Simulation summary

Q: What does r²SCAN+rVV10 give for Cl₄Cs₂F₂Te (space group I4/mmm)?
A: The magnetic moment is 0.00 μB per atom.

Task: estimate the HSEsol result for potassium tetraselenoantimonate (space group R3c).
Answer: magnetic moment 0.00 μB per atom